| Formula | System | Functional | Remark | Energy above the average of the two neighbouring charge states (positive values indicate a form that is never stable) [eV] |
|---|---|---|---|---|
| InGaZnO4 in the amorphous state | O vacancy (charge +1; the missing O was bonded to 3 In and 1 Zn; nearest metals Zn at 1.8 Å, In at 2.2 Å, In at 2.4 Å, In at 2.5 Å and Zn at 3.0 Å) | HSE06 | not checked against measurements; a learned potential made the glass | 1.18 |